1. IrSn₄ in Ccce, (010) surface plane, 23.0 Å thick layer: HISS work function 4.63 eV
2. EuHBr (europium hydride bromide) in P4/nmm, Na_Eu, x_Na = 12.5%: r2SCAN net spin moment of the cell 48 μB, largest spin moment on one atom 6.727 μB
3. IrAl₃ in P6₃/mmc: optB88-vdW density of states within about 0.4 eV of the Fermi level 0.224 states/eV per atom
4. CaIr₂Si in I4₁/amd, V_Ca⁰, periodic cell with 32 atoms: GAM density of states within about 0.4 eV of the Fermi level 0.495 states/eV per atom
5. TiPdNi2Ge2 in P4mm, Ga substituting for Ge (next to 4 Ni, 4 Pd and 1 Ti), 1 in 8: PBEsol+DMFT largest lasting moment of a d shell in the paramagnet 0.339 μB, largest instantaneous moment of a d shell 1.652 μB
6. Sc₃Te₄ in Cmmm, La_Sc (site 1 of 2), 1/12 substitution: r2SCAN substitution energy -0.25 eV
7. Mg2Cd3S3Te2 in R3m, (11-20) surface, 8.5 Å film: r2SCAN surface energy 0.33 J/m2
8. Mg5MnS6 in C2/m: PBEsol+DMFT largest lasting moment of a d shell in the paramagnet 4.812 μB, largest instantaneous moment of a d shell 4.831 μB
9. CdSbI in P2₁/m, two-dimensional structure, 1-layer: HSE06+D3(BJ) computed band gap 1.01 eV
10. AgS₂ in Pa3̄: r2SCAN lattice constant a 6.196 Å
11. RhPdO₂ delafossite: PBEsol density of states within about 0.2 eV of the Fermi level 0.164 states/eV per atom, mean Fermi velocity 5.355 10⁵ m/s
12. Ga₁₃Si₂Al₅B₅As₂₅ in Cm, middle pair: SevenNet-l3i5+D3(BJ) (machine-learned potential) interaction energy of the pair (negative for attraction) -0.017 eV
13. TiNbGa₆ in P4/mmm, Si_Ga (next to 8 Ga and 4 Nb), 1/24 substitution: PBEsol substitution energy 0.17 eV
14. Nb3Ru4Cu in I4/mmm, (100) surface, 6.6 Å film: r2SCAN surface energy 2.56 J/m2
15. MgZn7O8 in I-42m, neutral Li interstitial, 32-atom cell, from the pure elements: HSE06 (remark: doubtful: it includes the strain energy of another functional's geometry) formation energy 0.22 eV
16. gamma-H4NBr in P4/nmm, sheet, 2 layers: rev-vdW-DF2 electron affinity 3.05 eV
17. NbSe₂ (niobium diselenide) in P6₃/mmc, Ge_Se (site 2 of 2), 1/32 substitution: r2SCAN+D3(BJ) density of states within about 0.4 eV of the Fermi level 0.590 states/eV per atom
18. AgAuSn₂Sb₂ in P4̄m2: PBEsol density 8.538 g/cm³, mean distance to the nearest neighbour 2.908 Å, mean distance from Ag to its 8 nearest neighbours 2.929 Å, mean distance from Au to its 8 nearest neighbours 2.905 Å
19. NiSnSb in Pmn2₁: LDA (remark: doubtful: it includes the strain energy of another functional's geometry) formation energy -0.22 eV/atom
20. V2MoFe in Fm-3m: HSE06 (remark: doubtful) mean Fermi velocity 3.034 10⁵ m/s
21. Mo4Rh8Co3Ni in Cm: r2SCAN volume 13.4 Å³/atom
22. NaAgIn2Te4 in I-42m, Ge substituting for In, 1 in 8: SOGGA11 (remark: doubtful: it includes the strain energy of another functional's geometry) substitution energy 1.43 eV
23. W₂Ru₃Ir₃ in P6̄m2, Hf_W (site 1 of 2), 1/6 substitution: r2SCAN+rVV10 density of states within about 0.4 eV of the Fermi level 0.677 states/eV per atom
24. Ti₂MnPt₂PdAl₂ in P4̄m2, V_Pt⁰ (next to 4 Al, 4 Pd and 4 Ti), periodic cell with 32 atoms: PBEsol mean outward shift of the defect site's first shell of neighbours -0.039 Å, largest shift of a host atom 0.087 Å
25. Bi3Te2Se in P-3m1, neutral Se vacancy, 36-atom cell, from the pure elements: BEEF-vdW (remark: doubtful: it includes the strain energy of another functional's geometry) formation energy 1.84 eV
26. Na2PtSe2 in Cmc21: r2SCAN lattice constant a 3.709 Å, lattice constant b 10.74 Å, lattice constant c 11.31 Å
27. V₃W in Fm3̄m, (110) surface plane, 8.5 Å thick layer: HISS density of states within about 0.2 eV of the Fermi level 0.811 states/eV per atom
28. Rb2PdSe2 in Immm: r2SCAN lattice constant a 3.807 Å, lattice constant b 7.663 Å, lattice constant c 10.15 Å
29. ordered Cd₀.₂Hg₀.₄Zn₀.₄Te in R3m, (010) surface plane, 8.9 Å thick layer: HSE06 computed smallest direct gap 1.860 eV
30. Zr3NbN3 in Cmcm, (001) surface, 6.9 Å film: r2SCAN+SOC density of states within about 0.2 eV of the Fermi level 0.543 states/eV per atom
31. ordered Cs₀.₇₅Rb₀.₂₅AuO in Imm2: HSE06 elastic Debye temperature 132.7 K
32. BaSr₄Zn in P4/mmm: PBEsol (remark: without LO-TO splitting) highest zone-center phonon frequency 112 cm-1